Formula & Symmetry & System & Functional & Remark & Result \\
\hline
In₂Sb₂C₄N₂H₁₆S₇ & C2/c, monoclinic & - & r2SCAN+rVV10 & - & mass per unit volume 2.80 g cm⁻³; energy relative to competing phases 39 meV/atom; cohesive energy per atom 3.67 eV atom⁻¹ \\
Al₂Co₂Si & P3̄m1, trigonal & - & phonons alone in r2SCAN, at 300 K & - & r2SCAN electron mean free path at 300 K, including any spin-orbit correction 9.3 nm; intrinsic (phonon-limited) resistivity ρ at 300 K 11.83 uOhm cm \\
CuRb₂Sb & Cmcm, orthorhombic & - & DFT-r2SCAN & - & E_form -0.4 eV atom⁻¹ \\
CsCl-type ZnZr & - & (310) slab & r2SCAN+rVV10 & - & work function 3.9 eV \\
B₂GeNiO₆ & R3̄, rhombohedral & - & r2SCAN+U & - & shear modulus μ 111 GPa; elastic modulus (E) 281 GPa \\
Co₃Ni₇ & C2/m, monoclinic & - & DFT-r2SCAN & - & computed band-gap energy 0.0 eV \\
NaPZn & P4/nmm, tetragonal & - & DFT-r2SCAN & - & mass per unit volume 3.57 g cm⁻³; energy relative to competing phases 21 meV/atom; cohesive energy per atom 2.52 eV atom⁻¹ \\
MgGa2SnN4 & I-42m & - & a thermal average over PBEsol's bands (fitted to HSE06's) & - & electron conductivity mass m*c from the HSE06 band structure 0.192 m_e \\
NTi₂Zn & Cmcm, orthorhombic & (130) slab & r2SCAN+rVV10 & - & surface energy γ 2.3 J/m^2 \\
Sr14Nb6O29 & P1 & (110) surface & r2SCAN+rVV10 & may be polar & surface energy γ 1.1 J/m^2 \\
Sc4GeTe4 & C2/m & - & r2SCAN+rVV10, Reuss's bound at 300 K & - & r2SCAN+rVV10 bulk modulus (Reuss average) at 300 K 48.7 GPa \\
BiO₆ScTe & P3̄1c, trigonal & - & DFT-r2SCAN & - & r2SCAN Boltzmann-transport lattice thermal conductivity κl along the best-conducting direction at 300 K 3.71 W/mK \\